Simulation summary

| Crystal | System | Functional | Remark | O absorption energy relative to H₂O(g) − H₂(g) (negative if exothermic) [eV] | ΔE vs. O(ads) [eV] |
|---|---|---|---|---|---|
| Ru(101̄1) with subsurface interstitial O | 1.5 O/nm², most stable site at a depth of 2.15–4.3 Å | rev-vdW-DF2 | this method missed its lab check on pure metals | 3.37 | 4.05 |